Calculated properties

When L12 NbRu3 is calculated with RPBE + Boltzmann transport (remark: the same calculation in r2SCAN missed its lab check), the resistivity due to electron-phonon scattering at 295 K is 13.9 μΩ-cm and the resistivity due to electron-phonon scattering at 373 K is 17.9 μΩ-cm.

When Cu3Au-type Ir3Sc is calculated with r²SCAN with spin–orbit coupling + Boltzmann transport (remark: the same calculation in r2SCAN missed its lab check), the resistivity due to electron-phonon scattering at 295 K is 28.0 μΩ-cm and the resistivity due to electron-phonon scattering at 373 K is 35.2 μΩ-cm.